B at the coincidence interface of Ir(111) with bcc Ta(110), most stable site, one solute atom per 0.77 nm², matched at 6:5 surface cells, rotated by 19.5°, Ta strained by 0.8% and -1.3% by r2SCAN (remark: an idealized interface, with no sites tried inside the Ta) => d$_{min}$(B-Ir) at the B solute 2.00 Å, d$_{min}$(B-Ta) at the B solute 2.21 Å, Bader charge of the boron solute -0.31 e, B solute Voronoi volume 10.2 Å^3
B at the fcc Ir Σ7 (321)[$\bar{1}$11] symmetric tilt GB, most stable site, solute coverage of 1 atom per 0.83 nm² by r2SCAN => d$_{min}$(B-Ir) at the B solute 2.16 Å, Bader charge of the boron solute 0.28 e, B solute Voronoi volume 10.3 Å^3